crystal, space group, system, functional, surface energy [J/m2]
MgCu2Se2, R-3m, "(11-20) surface, 11.7 Å film", PBEsol+D3, 0.97